DFT results

AgK<sub>2</sub>O<sub>9</sub>Sb<sub>3</sub> (Pn-3, no. 201) / r2SCAN / ΔE<sub>f</sub> -1.58 eV per atom
tetragonal trinickel phosphide / r2SCAN / ΔE<sub>f</sub> -0.44 eV per atom; vs measured: formation enthalpy = -52.57 kcal/mol (298 K)